1. wurtzite InAs [P63mc], +2.25% shear strain between [1-100] and [11-20]: LDA lowest optical phonon at the zone centre (negative if imaginary) 37.42 cm⁻¹